With rev-vdW-DF2 + harmonic transition-state theory, we obtain for outward diffusion of O at the Si-terminated C54-TiSi2(111) surface (axes a < b < c, 1.5 O atoms/nm², from its most stable site 2.15 to 4.3 Å deep to that up to 2.15 Å deep) (remark: not checked against measurements; the clean surface is partly reconstructed) a log10 of the rate constant in s⁻¹ (200 °C) of 8.0, a log10 of the rate constant in s⁻¹ (300 °C) of 8.9 and a log10 of the rate constant in s⁻¹ (400 °C) of 9.5.
With transition-state theory on r²SCAN+rVV10, we obtain for the reaction Si-N + HF → Si-F + H-N of one molecule with one Si-N bond in vitreous Si4O5N2 (one typical 1.73 Å Si–N bond, bonded neighbours: 2 O and 2 N for the target Si, 3 Si for the outgoing N, whose back-bonds lie at 107° and 129° to the bond) (remark: not checked against measurements; a learned potential made the glass; may be several orders of magnitude too high; the attacked bond doesn't fully break; no tunnelling or back reaction) a log10 of the rate constant in s⁻¹ (once the molecule is beside the bond, 25 °C) of -9.1 and a log10 of the rate per bond in s⁻¹ (in equilibrium with the gas at 1 bar, 25 °C) of -9.3.